Relaxed structures from a DFT study of Tc on Al's site in Al2O3 (R-3c)

They can include metastable forms and reference structures, such as a clean host or a free molecule. Learned potentials proposed many of the starting structures, and made any amorphous part.

A periodic cell (Al75O114Tc, net moment 2 μB), relaxed in DD-r2SCAN (32.2% exact exchange):
190
Lattice="4.7188 10.8976 -4.2966 7.0782 -9.5354 -4.2966 -11.797 -1.3622 -4.2966" pbc="T T T"
O -0.728 -1.476 -11.809
O 1.634 0.111 -11.817
O -0.914 1.363 -11.818
Al -0.002 -0.002 -10.982
Al 0.003 -2.725 -10.501
Al -2.36 1.362 -10.504
Al 2.359 1.362 -10.513
O -1.635 -5.335 -9.665
O -3.804 -4.083 -9.664
O 0.914 -4.088 -9.663
O -1.635 -2.834 -9.667
O 3.081 -2.835 -9.668
O -3.991 -1.252 -9.672
O 0.722 -1.252 -9.67
O 5.441 -1.252 -9.669
O -1.446 -0.001 -9.671
O 3.273 0 -9.674
O -3.992 1.252 -9.667
O 0.722 1.252 -9.675
O 5.441 1.252 -9.672
O -1.638 2.838 -9.673
O 3.081 2.836 -9.676
O -3.804 4.085 -9.666
O 0.913 4.089 -9.675
O -1.638 5.34 -9.665
Al -4.723 -5.441 -8.824
Al 0.002 -5.449 -8.828
Al -2.358 -1.363 -8.832
Al 2.359 -1.362 -8.843
Al 7.077 -1.362 -8.831
Al -4.713 2.724 -8.828
Al -0.002 2.726 -8.847
Al 4.718 2.727 -8.844
Al -2.36 6.81 -8.828
Al -2.358 -4.087 -8.355
Al 2.357 -4.086 -8.355
Al -4.712 0.001 -8.352
Al -0.006 0.002 -8.361
Al 4.721 -0.003 -8.362
Al 9.437 0 -8.354
Al -2.36 4.09 -8.357
Al 2.363 4.094 -8.366
Al -4.718 -8.168 -8.348
Al -4.727 8.17 -8.348
O -0.915 -9.537 -7.522
O -3.081 -8.283 -7.523
O -5.446 -6.7 -7.513
O -0.722 -6.702 -7.523
O -3.273 -5.446 -7.518
O 1.446 -5.449 -7.519
O -5.443 -4.2 -7.517
O -0.722 -4.199 -7.52
O 3.99 -4.193 -7.517
O -3.074 -2.617 -7.518
O 1.631 -2.615 -7.522
O 6.354 -2.612 -7.52
O -5.593 -1.384 -7.523
O -0.912 -1.36 -7.52
O 3.805 -1.369 -7.53
O 8.521 -1.357 -7.518
O -3.079 -0.112 -7.521
O 1.639 -0.112 -7.537
O 6.354 -0.11 -7.52
O -5.422 1.481 -7.515
O -0.738 1.48 -7.541
O 4 1.476 -7.539
O 8.715 1.473 -7.519
O -3.267 2.729 -7.518
O 1.436 2.732 -7.546
O 6.17 2.721 -7.522
O -5.439 3.977 -7.517
O -0.724 3.984 -7.523
O 4.008 3.986 -7.541
O 8.714 3.976 -7.519
O -7.798 5.557 -7.516
O -3.083 5.559 -7.517
O 1.636 5.558 -7.521
O -5.632 6.806 -7.508
O -0.916 6.811 -7.518
O -3.085 8.062 -7.52
Al -7.08 -6.812 -6.682
Al -2.36 -6.81 -6.689
Al 2.359 -6.81 -6.682
Al -4.707 -2.734 -6.681
Al -0.006 -2.727 -6.681
Al 4.719 -2.723 -6.683
Al 9.439 -2.712 -6.682
Al -7.053 1.379 -6.67
Al -2.361 1.36 -6.685
Al 2.355 1.377 -6.749
Al 7.083 1.358 -6.682
Al -4.718 5.448 -6.68
Al 0 5.455 -6.683
Al 4.718 5.451 -6.687
Al -2.359 9.535 -6.687
Al 2.357 -9.532 -6.205
Al -4.722 -5.45 -6.207
Al 0 -5.449 -6.208
Al 4.708 -5.44 -6.206
Al -7.06 -1.358 -6.19
Al -2.362 -1.365 -6.208
Al 2.353 -1.382 -6.227
Al 7.081 -1.363 -6.208
Al -9.447 2.742 -6.192
Al -4.709 2.728 -6.206
Al -0.024 2.74 -6.232
Al 4.745 2.735 -6.227
Al -2.361 6.811 -6.207
Al 2.358 6.817 -6.211
Al 7.075 6.801 -6.206
O 0.831 1.326 -5.458
O 3.098 2.695 -5.456
O 3.082 -8.062 -5.368
O 0.916 -6.811 -5.375
O 5.623 -6.807 -5.368
O -1.638 -5.557 -5.376
O 3.079 -5.558 -5.369
O -8.715 -3.985 -5.368
O -3.997 -3.979 -5.371
O 0.721 -3.979 -5.37
O 5.438 -3.975 -5.368
O -6.162 -2.728 -5.366
O -1.447 -2.728 -5.376
O 3.27 -2.727 -5.372
O -8.716 -1.477 -5.374
O -3.993 -1.476 -5.365
O 0.722 -1.478 -5.373
O 5.449 -1.479 -5.371
O -1.652 0.106 -5.371
O 3.128 0.081 -5.425
O -8.523 1.363 -5.378
O -3.804 1.365 -5.368
O 5.638 1.363 -5.373
O -6.35 2.618 -5.371
O -1.643 2.619 -5.374
O -3.996 4.199 -5.369
O 0.719 4.196 -5.373
O 5.451 4.201 -5.374
O -1.448 5.45 -5.369
O 3.278 5.465 -5.375
O 0.72 6.702 -5.374
O 5.442 6.697 -5.367
O 3.075 8.281 -5.364
O 0.909 9.536 -5.37
O 7.79 -5.548 -5.349
O -6.337 0.113 -5.343
Al 4.716 -8.174 -4.531
Al -2.361 -4.086 -4.536
Al 2.356 -4.088 -4.531
Al -9.439 -0.002 -4.544
Al -4.71 0 -4.526
Al -0.028 -0.024 -4.526
Al 4.758 -0.012 -4.517
Al -2.362 4.09 -4.531
Al 2.358 4.129 -4.541
Al 4.712 8.163 -4.525
Al 2.361 -6.812 -4.06
Al -4.722 -2.725 -4.058
Al -0.003 -2.729 -4.054
Al 4.716 -2.728 -4.058
Al -7.073 1.357 -4.055
Al -2.362 1.365 -4.06
Tc 2.338 1.369 -4.087
Al 4.726 5.447 -4.06
Al -0.005 5.452 -4.055
O 1.638 -5.346 -3.222
O -0.917 -4.088 -3.225
O 3.805 -4.089 -3.222
O 1.634 -2.855 -3.216
O -3.091 -2.841 -3.221
O -5.44 -1.254 -3.218
O -0.766 -1.277 -3.226
O 3.999 -1.254 -3.224
O 1.361 -0.134 -3.169
O -3.277 0.004 -3.218
O 4.14 1.238 -3.17
O -5.44 1.255 -3.215
O -0.723 1.25 -3.226
O -3.084 2.836 -3.221
O 1.576 2.943 -3.175
O -0.928 4.096 -3.217
O 3.802 4.084 -3.23
O 1.637 5.372 -3.227
Al -2.377 -1.368 -2.384
Al 2.368 -1.393 -2.366
Al -0.038 2.731 -2.362
Al -0.009 -0.028 -1.895
O -1.643 -0.112 -1.07
O 0.718 1.471 -1.08
O 0.905 -1.383 -1.041

A periodic cell (Al75O114Tc, charge -1, net moment 1 μB), relaxed in DD-r2SCAN (32.2% exact exchange):
190
Lattice="4.7188 10.8976 -4.2966 7.0782 -9.5354 -4.2966 -11.797 -1.3622 -4.2966" pbc="T T T"
O -0.723 -1.468 -11.815
O 1.634 0.112 -11.821
O -0.911 1.362 -11.815
Al 0.001 0.002 -10.977
Al 0.005 -2.725 -10.505
Al -2.361 1.358 -10.506
Al 2.362 1.358 -10.51
O -1.637 -5.342 -9.671
O -3.803 -4.09 -9.667
O 0.916 -4.08 -9.66
O -1.625 -2.844 -9.665
O 3.084 -2.834 -9.666
O -3.935 -1.286 -9.672
O 0.722 -1.253 -9.667
O 5.448 -1.257 -9.672
O -1.436 0.001 -9.666
O 3.268 -0.026 -9.704
O 5.439 1.245 -9.702
O -3.986 1.251 -9.669
O 0.727 1.251 -9.669
O -1.634 2.833 -9.669
O 3.077 2.84 -9.702
O -3.782 4.101 -9.661
O 0.906 4.083 -9.672
O -1.628 5.342 -9.664
Al 4.718 2.724 -8.856
Al -4.72 -5.449 -8.829
Al 0.002 -5.448 -8.837
Al -2.34 -1.37 -8.832
Al 2.358 -1.36 -8.831
Al 7.083 -1.362 -8.827
Al -4.699 2.726 -8.827
Al -0.003 2.719 -8.827
Al -2.36 6.81 -8.829
Al -4.722 -8.172 -8.353
Al -2.358 -4.091 -8.357
Al 2.361 -4.085 -8.353
Al 0.004 0.001 -8.352
Al 4.722 -0.023 -8.379
Al 9.434 0.003 -8.352
Al -2.355 4.091 -8.355
Al 2.337 4.095 -8.379
Al -4.717 8.176 -8.357
Al -4.713 -0.033 -8.348
O 3.928 1.401 -7.636
O 6.26 2.701 -7.636
O 3.968 4.071 -7.636
O -0.915 -9.536 -7.535
O -3.085 -8.284 -7.528
O -5.443 -6.702 -7.515
O -0.723 -6.7 -7.535
O -3.276 -5.452 -7.525
O 1.447 -5.447 -7.528
O -5.44 -4.204 -7.516
O -0.72 -4.196 -7.524
O 3.995 -4.196 -7.515
O -3.074 -2.625 -7.51
O 1.635 -2.617 -7.518
O 6.356 -2.618 -7.517
O -5.621 -1.389 -7.475
O -0.91 -1.365 -7.519
O 3.805 -1.377 -7.527
O 8.529 -1.369 -7.525
O -3.077 -0.117 -7.515
O 1.631 -0.117 -7.518
O 6.358 -0.121 -7.525
O -5.436 1.472 -7.525
O -0.731 1.471 -7.525
O 8.723 1.471 -7.518
O -3.267 2.727 -7.518
O 1.435 2.727 -7.525
O -5.425 3.999 -7.476
O -0.727 3.977 -7.517
O 8.727 3.984 -7.527
O -7.798 5.567 -7.515
O -3.078 5.564 -7.516
O 1.624 5.566 -7.527
O -5.628 6.824 -7.51
O -0.913 6.81 -7.515
O -3.079 8.062 -7.525
Al -7.078 -6.81 -6.678
Al -2.357 -6.813 -6.696
Al 2.356 -6.813 -6.696
Al -4.713 -2.737 -6.672
Al 0.001 -2.727 -6.68
Al 4.72 -2.726 -6.678
Al 9.44 -2.726 -6.683
Al -7.078 1.362 -6.706
Al -2.362 1.36 -6.682
Al 2.37 1.373 -6.674
Al 7.062 1.366 -6.673
Al -0.002 5.448 -6.678
Al 4.722 5.433 -6.674
Al -4.712 5.46 -6.672
Al -2.36 9.538 -6.696
Al 2.361 -9.531 -6.213
Al -4.718 -5.452 -6.208
Al -0.005 -5.45 -6.213
Al 4.716 -5.448 -6.208
Al -7.069 -1.366 -6.209
Al -2.362 -1.367 -6.208
Al 2.356 -1.359 -6.21
Al 7.082 -1.357 -6.2
Al -9.445 2.717 -6.209
Al -4.721 2.734 -6.209
Al 0.003 2.718 -6.2
Tc 4.719 2.724 -6.223
Al -2.358 6.813 -6.208
Al 2.364 6.812 -6.21
Al 7.071 6.811 -6.2
O 3.106 -8.054 -5.408
O 0.921 -6.809 -5.405
O 5.63 -6.81 -5.369
O 3.083 -5.551 -5.376
O 7.795 -5.555 -5.36
O -1.657 -5.542 -5.408
O -8.714 -3.973 -5.37
O -3.997 -3.979 -5.369
O 0.72 -3.981 -5.372
O 5.441 -3.986 -5.367
O -6.165 -2.732 -5.36
O -1.446 -2.724 -5.37
O 3.27 -2.727 -5.372
O -8.712 -1.471 -5.374
O -3.991 -1.478 -5.364
O 0.718 -1.482 -5.369
O 5.443 -1.5 -5.364
O -6.355 0.111 -5.376
O -1.651 0.104 -5.368
O 3.076 0.101 -5.372
O 0.854 1.326 -5.375
O -8.524 1.36 -5.376
O -3.808 1.364 -5.374
O -6.357 2.614 -5.376
O -1.641 2.613 -5.37
O -3.99 4.2 -5.36
O 0.698 4.209 -5.364
O -1.454 5.454 -5.367
O 3.269 5.458 -5.373
O 0.722 6.704 -5.372
O 5.44 6.77 -5.375
O 3.076 8.292 -5.369
O 0.911 9.539 -5.372
O 5.749 1.195 -5.303
O 2.879 2.596 -5.303
O 5.527 4.381 -5.303
Al 4.717 -8.176 -4.535
Al -2.357 -4.087 -4.535
Al 2.356 -4.082 -4.531
Al -9.44 0.001 -4.54
Al -4.719 -0.003 -4.54
Al -0.017 -0.013 -4.535
Al 4.71 -0.019 -4.53
Al -2.359 4.087 -4.533
Al 2.347 4.103 -4.53
Al 4.715 8.194 -4.535
Al 2.377 -6.797 -4.082
Al -4.719 -2.727 -4.056
Al -0.001 -2.729 -4.055
Al 4.72 -2.731 -4.058
Al -7.079 1.362 -4.075
Al -2.364 1.362 -4.06
Al 2.328 1.372 -4.051
Al -0.007 5.45 -4.058
Al 4.743 5.47 -4.052
O 1.644 -5.331 -3.228
O -0.917 -4.079 -3.221
O 3.807 -4.084 -3.22
O -3.084 -2.832 -3.221
O 1.639 -2.827 -3.229
O -5.441 -1.255 -3.231
O -0.727 -1.254 -3.222
O 3.995 -1.259 -3.221
O -3.274 -0.003 -3.228
O 1.437 -0.002 -3.218
O -0.737 1.249 -3.213
O 3.993 1.246 -3.228
O -5.441 1.251 -3.238
O -3.083 2.838 -3.229
O 1.608 2.837 -3.179
O -0.921 4.088 -3.219
O 3.801 4.091 -3.228
O 1.63 5.343 -3.221
Al -2.363 -1.362 -2.383
Al 2.359 -1.36 -2.386
Al -0.014 2.725 -2.375
Al -0.003 0.004 -1.911
O 0.915 -1.347 -1.072
O -1.636 -0.111 -1.074
O 0.715 1.471 -1.067

A periodic cell (Al75O114Tc, charge +1, net moment 3 μB), relaxed in r2SCAN:
190
Lattice="4.7594 10.9914 -4.332 7.1392 -9.6175 -4.332 -11.8986 -1.3739 -4.332" pbc="T T T"
O -0.73 -1.487 -11.913
O 1.65 0.113 -11.916
O -0.921 1.374 -11.914
Al -0.002 -0.002 -11.076
Al 0.002 -2.749 -10.586
Al -2.382 1.374 -10.587
Al 2.379 1.374 -10.594
O 0.728 -1.262 -9.75
O 5.488 1.261 -9.75
O 0.922 4.122 -9.75
O -1.646 -5.378 -9.743
O -3.835 -4.123 -9.747
O 0.923 -4.121 -9.744
O -1.65 -2.858 -9.748
O 3.109 -2.86 -9.748
O -4.033 -1.264 -9.749
O 5.488 -1.264 -9.748
O -1.459 0 -9.748
O 3.301 0.001 -9.749
O -4.032 1.261 -9.745
O 0.729 1.262 -9.749
O -1.652 2.858 -9.748
O 3.107 2.858 -9.749
O -3.837 4.118 -9.744
O -1.651 5.382 -9.744
Al -4.763 -5.491 -8.901
Al 0.003 -5.49 -8.899
Al -2.382 -1.376 -8.91
Al 2.38 -1.377 -8.923
Al 7.141 -1.374 -8.91
Al -4.756 2.748 -8.902
Al -0.004 2.749 -8.923
Al 4.762 2.75 -8.923
Al -2.377 6.863 -8.899
Al -4.761 -8.24 -8.408
Al -2.381 -4.122 -8.421
Al 2.378 -4.123 -8.422
Al -4.75 0.008 -8.42
Al -0.012 -0.003 -8.432
Al 4.767 -0.009 -8.432
Al 9.519 -0.001 -8.421
Al -2.381 4.123 -8.422
Al 2.383 4.133 -8.432
Al -4.763 8.241 -8.408
O -0.924 -9.619 -7.584
O -3.107 -8.356 -7.584
O -5.491 -6.758 -7.576
O -0.73 -6.759 -7.582
O -3.303 -5.495 -7.581
O 1.457 -5.495 -7.579
O -5.491 -4.235 -7.58
O -0.731 -4.235 -7.58
O 4.026 -4.231 -7.579
O -3.108 -2.638 -7.582
O 1.644 -2.638 -7.582
O 6.409 -2.636 -7.583
O -5.665 -1.382 -7.581
O -0.923 -1.373 -7.581
O 3.835 -1.377 -7.584
O 8.597 -1.372 -7.582
O -3.108 -0.112 -7.583
O 1.647 -0.117 -7.592
O 6.409 -0.113 -7.581
O -5.481 1.491 -7.576
O -0.731 1.489 -7.584
O 4.037 1.485 -7.592
O 8.791 1.484 -7.58
O -3.298 2.75 -7.579
O 6.221 2.743 -7.582
O 1.454 2.753 -7.592
O -5.486 4.01 -7.577
O -0.727 4.016 -7.582
O 4.034 4.01 -7.584
O 8.789 4.009 -7.579
O -7.866 5.605 -7.58
O -3.108 5.607 -7.579
O 1.651 5.607 -7.581
O -5.681 6.867 -7.576
O -0.923 6.871 -7.58
O -3.11 8.133 -7.582
Al 2.379 1.374 -6.848
Al -7.14 -6.872 -6.737
Al -2.381 -6.868 -6.744
Al 2.377 -6.869 -6.737
Al -4.751 -2.759 -6.737
Al -0.011 -2.752 -6.742
Al 4.763 -2.751 -6.743
Al 9.523 -2.735 -6.737
Al -7.111 1.413 -6.707
Al -2.384 1.372 -6.743
Al 7.147 1.366 -6.742
Al -4.758 5.497 -6.737
Al 0.002 5.507 -6.742
Al 4.759 5.5 -6.743
Al -2.378 9.617 -6.744
Al 2.378 -9.616 -6.254
Al -4.762 -5.498 -6.254
Al 0 -5.495 -6.255
Al 4.746 -5.488 -6.252
Al -2.39 -1.38 -6.264
Al 2.37 -1.411 -6.281
Al 7.149 -1.38 -6.264
Al -4.747 2.755 -6.252
Al -0.028 2.774 -6.281
Al 4.795 2.758 -6.281
Al -2.38 6.868 -6.255
Al 2.379 6.881 -6.264
Al 7.139 6.854 -6.252
Al -7.117 -1.383 -6.228
Al -9.523 2.772 -6.228
O 3.16 0.083 -5.459
O 0.87 1.343 -5.459
O 3.107 2.696 -5.459
O 3.106 -8.132 -5.412
O 0.921 -6.869 -5.416
O 5.672 -6.869 -5.412
O -1.651 -5.606 -5.416
O 3.104 -5.607 -5.412
O 7.861 -5.604 -5.403
O -8.787 -4.018 -5.412
O -4.03 -4.012 -5.416
O 0.728 -4.009 -5.413
O 5.485 -4.012 -5.412
O -6.215 -2.756 -5.411
O 3.301 -2.75 -5.413
O -1.458 -2.746 -5.417
O -8.788 -1.485 -5.425
O -4.034 -1.488 -5.415
O 0.73 -1.482 -5.413
O 5.502 -1.501 -5.42
O -6.404 0.115 -5.403
O -1.672 0.107 -5.42
O -8.599 1.376 -5.425
O -3.838 1.377 -5.412
O 5.676 1.374 -5.413
O -6.406 2.643 -5.412
O -1.653 2.638 -5.413
O -4.029 4.236 -5.412
O 0.731 4.229 -5.413
O 5.49 4.234 -5.413
O -1.457 5.495 -5.413
O 3.307 5.516 -5.42
O 0.73 6.757 -5.417
O 5.491 6.756 -5.412
O 3.107 8.358 -5.415
O 0.919 9.618 -5.416
Al 4.752 -8.243 -4.567
Al -2.381 -4.12 -4.578
Al 2.377 -4.126 -4.57
Al -9.519 0 -4.575
Al -4.754 0 -4.569
Al -0.068 -0.043 -4.573
Al 4.829 -0.037 -4.573
Al -2.383 4.125 -4.57
Al 2.376 4.201 -4.573
Al 4.756 8.239 -4.569
Al 2.381 -6.87 -4.09
Al 0.001 -2.761 -4.088
Al 4.757 -2.761 -4.089
Al -4.76 -2.748 -4.089
Al -7.136 1.372 -4.076
Al -2.391 1.382 -4.089
Tc 2.379 1.374 -4.123
Al -0.013 5.5 -4.088
Al 4.771 5.501 -4.089
O -0.923 -4.123 -3.251
O -3.111 -2.86 -3.25
O 4.034 -1.254 -3.255
O -0.724 1.255 -3.255
O 3.828 4.121 -3.255
O 1.65 -5.39 -3.247
O 3.836 -4.125 -3.245
O 1.651 -2.869 -3.244
O -5.488 -1.263 -3.249
O -0.745 -1.274 -3.249
O 1.421 -0.08 -3.219
O -3.302 0.003 -3.248
O -5.488 1.264 -3.244
O 4.117 1.271 -3.219
O -3.111 2.862 -3.245
O 1.599 2.931 -3.219
O -0.931 4.126 -3.244
O 1.648 5.403 -3.249
Al -2.394 -1.376 -2.405
Al 2.399 -1.419 -2.375
Al -0.049 2.753 -2.375
Al -0.02 -0.015 -1.896
O 0.922 -1.382 -1.071
O -1.659 -0.11 -1.079
O 0.727 1.483 -1.093

A periodic cell (Al75O114Tc, net moment 2 μB), relaxed in r2SCAN:
190
Lattice="4.7594 10.9914 -4.332 7.1392 -9.6175 -4.332 -11.8986 -1.3739 -4.332" pbc="T T T"
O -0.735 -1.488 -11.907
O 1.648 0.112 -11.915
O -0.923 1.375 -11.914
Al -0.002 -0.002 -11.075
Al 0.002 -2.749 -10.585
Al -2.38 1.374 -10.588
Al 2.379 1.374 -10.598
O -4.025 -1.263 -9.752
O 0.728 -1.263 -9.75
O -1.459 -0.001 -9.75
O 3.301 0 -9.754
O 0.728 1.263 -9.755
O 5.488 1.262 -9.751
O -1.652 2.862 -9.752
O 3.108 2.86 -9.756
O 0.921 4.124 -9.755
O -1.649 -5.381 -9.744
O -3.837 -4.118 -9.743
O 0.921 -4.123 -9.743
O -1.649 -2.859 -9.746
O 3.108 -2.86 -9.748
O 5.488 -1.263 -9.749
O -4.027 1.263 -9.746
O -3.837 4.121 -9.745
O -1.652 5.386 -9.744
Al -4.764 -5.488 -8.899
Al 0.001 -5.496 -8.903
Al -2.379 -1.375 -8.906
Al 2.38 -1.373 -8.918
Al 7.138 -1.374 -8.906
Al -4.754 2.747 -8.903
Al -0.002 2.749 -8.922
Al 4.759 2.749 -8.919
Al -2.381 6.869 -8.903
Al -4.759 -8.238 -8.414
Al -2.378 -4.123 -8.421
Al 2.377 -4.122 -8.422
Al -4.753 0.001 -8.419
Al -0.006 0.002 -8.428
Al 4.762 -0.004 -8.429
Al 9.518 0 -8.421
Al -2.38 4.125 -8.423
Al 2.383 4.129 -8.432
Al -4.768 8.24 -8.414
O -0.923 -9.619 -7.585
O -3.108 -8.355 -7.585
O -5.493 -6.758 -7.574
O -0.728 -6.76 -7.585
O -3.301 -5.492 -7.579
O 1.458 -5.496 -7.58
O -5.49 -4.237 -7.578
O -0.728 -4.235 -7.581
O 4.023 -4.229 -7.579
O -3.1 -2.64 -7.579
O 1.645 -2.638 -7.583
O 6.409 -2.635 -7.582
O -5.641 -1.396 -7.585
O -0.92 -1.372 -7.581
O 3.837 -1.382 -7.593
O 8.595 -1.369 -7.58
O -3.105 -0.113 -7.582
O 1.652 -0.114 -7.6
O 6.408 -0.112 -7.582
O -5.469 1.494 -7.577
O -0.744 1.493 -7.604
O 4.034 1.488 -7.601
O 8.79 1.486 -7.581
O 6.223 2.744 -7.584
O -3.296 2.753 -7.58
O 1.45 2.756 -7.608
O -5.486 4.012 -7.579
O -0.73 4.019 -7.585
O 4.041 4.019 -7.602
O 8.789 4.01 -7.581
O -7.866 5.605 -7.578
O -3.109 5.607 -7.579
O 1.65 5.606 -7.583
O -5.681 6.865 -7.57
O -0.924 6.87 -7.58
O -3.112 8.132 -7.582
Al 2.375 1.387 -6.806
Al -7.141 -6.87 -6.739
Al -2.38 -6.868 -6.746
Al 2.379 -6.869 -6.739
Al -4.747 -2.757 -6.738
Al -0.006 -2.75 -6.738
Al 4.76 -2.746 -6.74
Al 9.52 -2.736 -6.739
Al -7.117 1.393 -6.73
Al -2.381 1.372 -6.742
Al 7.145 1.369 -6.739
Al -4.759 5.495 -6.737
Al 0.001 5.503 -6.739
Al 4.759 5.497 -6.743
Al -2.38 9.617 -6.744
Al 2.378 -9.615 -6.255
Al -4.762 -5.497 -6.256
Al 0 -5.496 -6.257
Al 4.748 -5.487 -6.255
Al -2.382 -1.376 -6.257
Al 2.374 -1.396 -6.277
Al 7.142 -1.375 -6.257
Al -4.75 2.751 -6.255
Al -0.025 2.767 -6.281
Al 4.789 2.757 -6.277
Al -2.381 6.869 -6.256
Al 2.378 6.874 -6.259
Al 7.136 6.86 -6.254
Al -7.12 -1.37 -6.241
Al -9.53 2.764 -6.239
O 3.161 0.079 -5.477
O 0.837 1.341 -5.507
O 3.125 2.712 -5.499
O 3.109 -8.132 -5.412
O 0.923 -6.87 -5.419
O 5.671 -6.866 -5.412
O -1.652 -5.605 -5.419
O 3.105 -5.606 -5.413
O 7.856 -5.596 -5.391
O -8.79 -4.019 -5.412
O -4.031 -4.013 -5.415
O 0.727 -4.013 -5.414
O 5.484 -4.009 -5.412
O -6.215 -2.751 -5.411
O -1.459 -2.751 -5.419
O 3.298 -2.751 -5.417
O -8.791 -1.489 -5.42
O -4.027 -1.489 -5.409
O 0.73 -1.49 -5.416
O 5.496 -1.492 -5.415
O -6.393 0.114 -5.388
O -1.664 0.108 -5.415
O -8.596 1.374 -5.423
O -3.836 1.376 -5.412
O 5.687 1.374 -5.418
O -6.406 2.641 -5.416
O -1.658 2.642 -5.418
O -4.031 4.236 -5.413
O 0.726 4.233 -5.417
O 5.498 4.236 -5.418
O -1.46 5.497 -5.413
O 3.305 5.508 -5.419
O 0.726 6.759 -5.418
O 5.488 6.755 -5.412
O 3.102 8.352 -5.408
O 0.918 9.618 -5.414
Al 4.756 -8.244 -4.57
Al -2.381 -4.121 -4.575
Al 2.376 -4.123 -4.57
Al -9.52 -0.002 -4.585
Al -4.751 0 -4.566
Al -0.024 -0.022 -4.567
Al 4.797 -0.012 -4.557
Al -2.383 4.125 -4.571
Al 2.378 4.157 -4.576
Al 4.752 8.233 -4.564
Al 2.381 -6.87 -4.091
Al -0.003 -2.752 -4.085
Al 4.757 -2.751 -4.089
Al -4.762 -2.748 -4.09
Al -7.134 1.369 -4.088
Al -2.382 1.377 -4.092
Tc 2.359 1.375 -4.12
Al -0.004 5.498 -4.086
Al 4.765 5.494 -4.091
O -0.925 -4.124 -3.25
O -0.771 -1.286 -3.251
O 4.033 -1.265 -3.251
O -0.729 1.261 -3.253
O 3.834 4.121 -3.256
O 1.651 5.417 -3.253
O 1.651 -5.391 -3.248
O 3.837 -4.124 -3.248
O -3.117 -2.866 -3.247
O 1.649 -2.877 -3.242
O -5.486 -1.265 -3.244
O 1.372 -0.129 -3.192
O -3.305 0.003 -3.245
O -5.487 1.266 -3.242
O 4.179 1.251 -3.201
O -3.111 2.861 -3.248
O 1.587 2.969 -3.197
O -0.937 4.131 -3.243
Al -2.397 -1.38 -2.406
Al 2.39 -1.403 -2.387
Al -0.04 2.754 -2.384
Al -0.011 -0.027 -1.906
O -1.658 -0.113 -1.078
O 0.722 1.484 -1.088
O 0.913 -1.394 -1.05
